* gallium nitride, pair made of a substitutional Ca impurity at the Ga site and a Ga vacancy, net spin 1 μB at charge -1 and 2 μB at charge -2, in a metastable form at charge -1: HSE06 (remark: may be a broken-symmetry spin state; one charge is never the lowest (negative U); the pair isn't bound at some charges) transition level above valence band (-1/-2) 1.62 eV, transition level below conduction band (-1/-2) 1.60 eV
* single Cr adatom at a type-A step edge (square microfacet) of Ni(111): transition-state theory on r2SCAN+rVV10 with RPBE's prefactor (remark: this method missed its lab check on barriers) rate per path of hopping along the step's foot (25 °C) 2.9e+08 s⁻¹, rate per path of hopping along the step's foot (100 °C) 1.9e+09 s⁻¹, rate per path of hopping along the step's foot (250 °C) 1.6e+10 s⁻¹, rate per path of hopping along the step's foot (400 °C) 5.2e+10 s⁻¹
* aqueous conversion of [Cr(C2H5O7P2)(OH)(H2O)3]⁻ (octahedral, quartet, ligand bound by 2 phosphoryl O, protonated at alcohol O and phosphoryl O) to [Cr(C2H4O7P2)(H2O)4]⁻ (octahedral, quartet, ligand bound by 2 phosphoryl O, protonated at alcohol O), balanced by liquid water; ligand, in any protonation state: 1-hydroxyethane-1,1-diphosphonate: PBE0-D3(BJ)/SMD//B3LYP-D4 with no outer waters (remark: not checked against measurements) standard Gibbs energy change at 25 °C 6.1 kJ/mol
* amorphous indium-gallium oxide (3:1 In:Ga), O atom (neighbours In at 2.09 Å (which has 5 O), In at 2.11 Å (6 O), In at 2.27 Å (6 O), In at 2.40 Å (6 O); 2.71 Å from the defect) at interstitial H (charge -1; as H on metal; nearest metals Ga at 1.6 Å, In at 2.4 Å, In at 3.1 Å, In at 3.3 Å and Ga at 3.6 Å): LAK ΔSCF on r2SCAN geometries (remark: not checked against measurements; a learned potential made the glass; usually not the lowest form at this charge; includes a lasting rearrangement of the glass; without the cell's charged background, about 0.2 eV higher per unit of positive charge) core-level O 1s binding-energy shift (relative to its element's mean in the defect-free film) -0.61 eV
* freestanding ($\bar{1}$11)-oriented monoclinic Hf$_{0.5}$Zr$_{0.5}$O$_2$ (P21/c) thin film with a thickness of 6 cation layers, Hf and Zr in alternate planes, 2×1 cell, bare, doped with 1 Si for Hf per 88 Å² cell, dopants in the outermost cation layer: r2SCAN+rVV10 (remark: not checked against measurements; the k-mesh can miss a band edge) ionisation energy (face near the dopants) 7.26 eV, ionisation energy (far face) 6.83 eV, electron affinity (face near the dopants) 3.29 eV, electron affinity (far face) 2.87 eV, calculated band gap (counting any surface states) 3.96 eV
* interstitial H near the interface of Al2O3 on Ge(001), 5.8 Å into the amorphous Al2O3 from interface 2, the lower (001) face of Ge against Al2O3, bonded to 1 O at charge +1, bonded to 2 Al at charge -1: HSE06 (remark: one site in one model; one charge is only metastable; includes a wider rearrangement of the stack; its depth differs with its charge; this method missed its lab check) transition level above valence band of Ge (+1/-1) 1.74 eV, transition level below conduction band of Ge (+1/-1) -1.07 eV, transition level above valence band of amorphous Al2O3 (+1/-1) 4.01 eV, transition level below conduction band of amorphous Al2O3 (+1/-1) 1.43 eV
* β-Si$_3$N$_4$(10$\bar{1}$0) slab capped with 4.5 NH$_2$/nm² and 4.5 NH/nm², etch step (*N)2Si(OH)2 + H2O(g) → (*N)Si(OH)3 + *NH (H2O breaking the Si-N back bond; once the site has reacted with 1 H2O), 1.32 nm² cell: transition-state theory on RPBE//r2SCAN+rVV10 (remark: r2SCAN+rVV10 missed its lab check on barriers; a lower path may exist) log10 of the rate of crossing the barrier in s⁻¹ (from the gas at 1 Torr, per free site, 25 °C) -32.3, log10 of the rate of crossing the barrier in s⁻¹ (from the gas at 1 Torr, per free site, 250 °C) -17.6, log10 of the rate of crossing the barrier in s⁻¹ (from the gas at 1 Torr, per free site, 600 °C) -9.7, log10 of the rate constant of crossing the barrier in s⁻¹ (from the adsorbed state, 25 °C) -25.5, log10 of the rate constant of crossing the barrier in s⁻¹ (from the adsorbed state, 250 °C) -9.5
* amorphous gallium-zinc oxide (1:1 Ga:Zn), O atom (bonded to 2 Ga and 1 Zn; 2.89 Å from the defect) at an O vacancy holding one H (charge +1; as H on metal; the missing O was bonded to 2 Ga and 1 Zn; nearest metals Ga at 1.8 Å, Zn at 2.1 Å, Ga at 2.8 Å, Zn at 2.9 Å and Ga at 3.2 Å): r2SCAN (remark: such values missed their lab check; a learned potential made the glass) quadrupole coupling C_Q of ¹⁷O 5.03 MHz, field-gradient asymmetry η 0.51